Si0.5Ge0.5(100)-(2×1):H surface (initially one H per dimer atom) with HCl added at a coverage of 3.3 nm⁻², recoil ejection of SiHCl from the surface, kick along the outward normal to the group SiHCl as a whole, which has 2 Si-Ge bonds to the surface and whose Si lies 3.49 Å below the highest atom, 1.22 nm² cell at 0 K by r2SCAN meta-GGA (remark: Bader's method divides the host's own bonds unreliably) → net atomic charge from Bader analysis of the Si atom about to be kicked 1.53 e, average Bader charge on the bonded Ge neighbours prior to recoil -0.24 e